tetragonal PH4I (No. 129), isolated sheet, 3 ML by HSE06+D3 => calculated band gap 4.1 eV
trigonal KCdBiCl6 (No. 149), (11-20) facet, 6.9 Å thick layer by GGA-PBEsol => surface energy 0.2 J/m²